formula, symmetry, system, theory, remark, result
SiTi, Pnma, "native Ti interstitial, displacing one Si atom from its lattice site", r²SCAN + defect scattering theory, "not checked against measurements; only the initial slope, as a whole at.% may add far less; less reliable, as a host atom has left its site; it's magnetic in only some functionals", residual resistivity in the dilute limit (averaged over directions) 106 μΩ cm per at.%; residual resistivity in the dilute limit (along a) 109 μΩ cm per at.%; residual resistivity in the dilute limit (along b) 106 μΩ cm per at.%; residual resistivity in the dilute limit (along c) 104 μΩ cm per at.%
C54 TiSi2, Fddd, "averaged over orientations, single crystal with fully diffuse surfaces, with a the shortest axis and c the longest", RPBE + a Boltzmann size-effect model, not checked against measurements; its bulk resistivity comes from a calculation that missed its lab check, thin-film resistivity at 295 K (5 nm thick) 24.5 μΩ cm; thin-film resistivity at 295 K (10 nm thick) 18.5 μΩ cm; thin-film resistivity at 295 K (20 nm thick) 15.3 μΩ cm; thin-film resistivity at 295 K (50 nm thick) 13.3 μΩ cm